Mg(NO<sub>3</sub>)<sub>2</sub> (Pca2<sub>1</sub>) was studied in r2SCAN, where its volume equals 11.6 Å³/atom. Ca₃CeMn₄O₁₂ (Pm, #6) was studied in r²SCAN+U, where its volume equals 10.9 Å³/atom.